Calculated properties

| Crystal | Case | Theory | Remark | EB(Zn 2p3/2) − EB(substrate Zn 2p3/2) [eV] |
|---|---|---|---|---|
| wurtzite ZnO(10-10) hydroxylated to 3.0 terminal and 3.0 bridging OH plus 3.0 adsorbed H2O per nm² | Zn atom (in C2H5Zn; bonded to C, and to 2 O of the surface) of the adsorbed product of the step O-H* + ZnEt2 → O-ZnEt* + C2H6, surface concentration Γ = 0.75 nm⁻² | HSE06 ΔSCF on r²SCAN+rVV10 geometries | its lab check passed, but had no case like this; the product may have lower forms | 0.97 |